Calculations on IrMnCoSi (F-43m) with r²SCAN yield a net moment of 1.25 μB/atom.